DFT results

Compound, Space group, System, Functional, Remark, Result
trigonal Ga2AlBP4, P3m1, +1.5% equibiaxial strain in (10-10), DFT-PBEsol, -, volume per atom 18.4 Å^3/atom
orthorhombic CuRh3Al4, Pmmm, -, hybrid DFT (HSE06), -, volume per atom 13.2 Å^3/atom
monoclinic Sr2ZrTiO6, C2/m, -, DFT-PBEsol, -, E_form -3.34 eV atom⁻¹
tetragonal SrMgAuSi2, I-4m2, -, DFT-PBEsol, -, bulk modulus K 76 GPa
tetragonal HgSc2Se4, P-42m, -, DFT (LDA), -, stiffness matrix element C13 25.19 GPa; stiffness matrix element C33 38.64 GPa; stiffness matrix element C44 10.25 GPa; Poisson's ratio (Hill) 0.369; longitudinal sound speed in the polycrystalline material 2.792 km/s; S-wave velocity of the polycrystalline material 1.271 km/s
orthorhombic SrCuH3, Cmc21, -, DFT-PBEsol, -, volume per atom 11.9 Å^3/atom
rhombohedral BaB2PbO6, R-3, +2% equibiaxial strain in (10-10), DFT (r2SCAN), without LO-TO splitting, highest-frequency Γ mode without LO–TO splitting 1205 cm^-1
monoclinic SnPbHgO2Cl2, Cm, -, DFT-PBEsol, -, ε∞ (isotropic average) 5.649; directionally averaged long-wavelength refractive index 2.377